Calculated properties

Compound	Symmetry	Case	Theory	Energy of substitution [eV]
Ti-Fe-Ir compound TiFe₂Ir	F4̄3m	point defect Ru_Ir, 1-in-8 replacement	SevenNet-l3i5 (machine-learned potential)	0.76
Y8Sb3Te4S	R-3m	Sn substituting for Sb, 1 in 6	r2SCAN	0.82